1. MoIr2Rh (Cmcm), Mn substituting for Rh, 1 in 8: MACE-MPA-0 (machine-learned potential) substitutional energy 0.15 eV
2. barium orthotitanate (P21/c), substitutional Lu on the Ti site (Lu_{Ti}), site fraction 1/4: r2SCAN+D3(BJ)-ATM (remark: doubtful: it includes the strain energy of another functional's geometry) substitutional energy 3.64 eV
3. strontium orthostannate (Cmce), substitutional Cd on the Sn site (Cd_{Sn}), site fraction 1/4: DFT (PBEsol) substitutional energy 5.38 eV
4. PdCu4In (F-43m), Zn substituting for Cu, 1 in 16: DFT-LDA (remark: doubtful: it includes the strain energy of another functional's geometry) substitutional energy -0.34 eV